## Zr4N5 (I4/m, #87)
DFT-r2SCAN results
mean Bader basin volume (Zr): 11.0 Å³
mean Bader basin volume (N): 14.7 Å³

## Cs2LiGaAs2 (Ibam, #72)
r2SCAN+rVV10 results
mean Bader basin volume (Cs): 37.5 Å³
mean Bader basin volume (Li): 4.1 Å³
mean Bader basin volume (Ga): 16.2 Å³
mean Bader basin volume (As): 38.2 Å³

## Mg2AuIn2 (I4/mmm, #139)
DFT-r2SCAN results
mean Bader basin volume (Mg): 6.9 Å³
mean Bader basin volume (Au): 33.6 Å³
mean Bader basin volume (In): 30.3 Å³

## Tl2SiS3 (C2/m, #12)
r2SCAN+rVV10 results
mean Bader basin volume (Tl): 30.0 Å³
mean Bader basin volume (Si): 5.7 Å³
mean Bader basin volume (S): 30.1 Å³

## BaRhInSn (R3m, #160)
DFT-r2SCAN results
mean Bader basin volume (Ba): 30.6 Å³
mean Bader basin volume (Rh): 25.9 Å³
mean Bader basin volume (In): 28.7 Å³
mean Bader basin volume (Sn): 28.5 Å³

## Zr2Mn17 (Cm)
DFT-r2SCAN results
mean Bader basin volume (Zr): 16.8 Å³
mean Bader basin volume (Mn): 15.2 Å³

## LaMgNiGe2 (P4/nmm, #129)
DFT-r2SCAN results
mean Bader basin volume (La): 22.2 Å³
mean Bader basin volume (Mg): 7.2 Å³
mean Bader basin volume (Ni): 14.7 Å³
mean Bader basin volume (Ge): 27.0 Å³

## Cd4Be3Si3O12Se (P-43n, #218)
DFT-r2SCAN results
mean Bader basin volume (Cd): 17.8 Å³
mean Bader basin volume (Be): 1.4 Å³
mean Bader basin volume (Si): 2.8 Å³
mean Bader basin volume (O): 15.8 Å³
mean Bader basin volume (Se): 35.8 Å³

## LaNiSn3 (Pmn21, #31)
DFT-r2SCAN results
mean Bader basin volume (La): 23.4 Å³
mean Bader basin volume (Ni): 16.4 Å³
mean Bader basin volume (Sn): 27.2 Å³

## GaCr2O6 (P42/mnm)
r2SCAN+U results
mean Bader basin volume (Ga): 6.8 Å³
mean Bader basin volume (Cr): 6.6 Å³
mean Bader basin volume (O): 11.1 Å³

## V12NiGe3 (Pmmm)
DFT-r2SCAN results
mean Bader basin volume (V): 11.6 Å³
mean Bader basin volume (Ni): 15.9 Å³
mean Bader basin volume (Ge): 18.1 Å³

## Pt3CuSi5 (C2/c, #15)
DFT-r2SCAN results
mean Bader basin volume (Pt): 22.9 Å³
mean Bader basin volume (Cu): 12.2 Å³
mean Bader basin volume (Si): 12.0 Å³

## Sc2Rh5SnB2 (P4/mbm, #127)
DFT-r2SCAN results
mean Bader basin volume (Sc): 10.0 Å³
mean Bader basin volume (Rh): 17.2 Å³
mean Bader basin volume (Sn): 16.2 Å³
mean Bader basin volume (B): 7.9 Å³

## TlAlCr2O8 (C2/m, #12)
DFT-r2SCAN results
mean Bader basin volume (Tl): 28.4 Å³
mean Bader basin volume (Al): 3.2 Å³
mean Bader basin volume (Cr): 7.2 Å³
mean Bader basin volume (O): 16.0 Å³

## Na2RhO3 (C2/m, #12)
DFT-r2SCAN results
mean Bader basin volume (Na): 7.6 Å³
mean Bader basin volume (Rh): 11.4 Å³
mean Bader basin volume (O): 13.2 Å³

## Ca3YB24 (Cmmm, #65)
DFT-r2SCAN results
mean Bader basin volume (Ca): 13.0 Å³
mean Bader basin volume (Y): 15.2 Å³
mean Bader basin volume (B): 9.4 Å³